Compound & Case & Functional & Remark & Change in transition-state energy from the clean surface, with both energies relative to the gas [eV] \\
\hline
elementary step HCOOH* ⟶ HCOO* + H* on a Ru(0001) surface precovered with 2,4-dimethylpentadienyl (C7H11) at 1.3 nm⁻² & 1.59 nm² cell, dmpd: 2,4-dimethylpentadienyl & optB88-vdW//rev-vdW-DF2 & the same calculation in rev-vdW-DF2 missed its lab check on clean surfaces' barriers; the clean surface's cell may differ in width & -0.17 \\